DFT results

TiCoSi (P-62m) was studied in DFT-PBEsol, where its lattice constant a equals 5.956 Å and its lattice constant c equals 3.681 Å.